Simulation summary

ZrNa₄CO₆ [C2], (100) surface plane, 14.0 Å film by PET-MAD-S 1.6 (machine-learned potential) → surface energy 0.57 J/m2
NiPdB [Pmn2₁], (100) surface plane, 7.7 Å film by DFT (LDA) (remark: doubtful: it includes the strain energy of another functional's geometry) → surface energy 2.49 J/m2
Al₂Ru [I4/mmm], (110) surface plane, 8.9 Å film by DFT-PBEsol (remark: doubtful: it includes the strain energy of another functional's geometry) → surface energy 1.98 J/m2
YNbO4 [P21], (100) surface, 10.4 Å film by DFT-PBE → surface energy 0.84 J/m2
TiSi [Cmmm], (100) surface plane, 5.5 Å film by vdW-DF-cx (remark: doubtful: it includes the strain energy of another functional's geometry) → surface energy 2.03 J/m2
tetragonal ZrO₂, (100) surface plane, 7.2 Å film by SevenNet-l3i5+D3(BJ) (machine-learned potential) → surface energy 1.29 J/m2 [observed: ZrO2 (tetragonal, P42/nmc): mean surface energy 0.9 J/m² (nanostructure, surface enthalpy, nanocrystalline samples, area from XRD crystallite size, oxide melt solution calorimetry)]
CoNiSi [F-43m], (110) surface, 9.5 Å film by DFT-PBEsol (remark: doubtful: it includes the strain energy of another functional's geometry) → surface energy 2.20 J/m2
BiLi [P4/mmm], (110) surface plane, 11.8 Å film by DFT-PBEsol → surface energy 0.43 J/m2